First-principles data

mercury lead selenide (HgPbSe2) (Pmc2_1, No. 26); LDA (remark: doubtful: it includes the strain energy of another functional's geometry); formation energy: -0.19 eV/atom
TaIrCu (Imm2); SOGGA (remark: doubtful: it includes the strain energy of another functional's geometry); formation energy: -0.33 eV/atom
LiCuHgSnS4 (I-4); HSE06; formation energy: -0.63 eV/atom
MgY3C (Pm-3m); LDA; formation energy: -0.22 eV/atom
rock-salt InSe (Fm-3m); LDA; formation energy: -0.44 eV/atom; vs expt.: InSe (rhombohedral, R3m): formation enthalpy -118 kJ/mol (298 K)
Ti2TaNbCu8 intermetallic (C2/m, No. 12); r2SCAN+D3(BJ)-ATM; formation energy: -0.07 eV/atom
Ti2Au intermetallic (I4/mmm, No. 139); OFR2; formation energy: -0.36 eV/atom
BaZnIn3 intermetallic (I-4m2, No. 119); LDA; formation energy: -0.37 eV/atom
InV4GeN2 (P-6m2, No. 187); TPSS (remark: doubtful: it includes the strain energy of another functional's geometry); formation energy: -0.70 eV/atom
MgCu4Al (F-43m); PBEsol; formation energy: -0.14 eV/atom
hafnium cobalt copper germanide (Hf2CoCuGe2) (P3m1, No. 156); r2SCAN+rVV10; formation energy: -0.60 eV/atom
zinc tungsten nitride (Zn3WN4) (I-42m, No. 121); PET-MAD-S 1.6 (machine-learned potential); formation energy: -0.45 eV/atom